{"formula": "MnFe5 (010) surface", "sg": "Amm2, no. 38", "xc": "r2SCAN", "electron work function [eV]": 3.91}
{"formula": "LaSeS (11-2) surface", "sg": "P21/c, no. 14", "xc": "r²SCAN+rVV10", "electron work function [eV]": 3.95}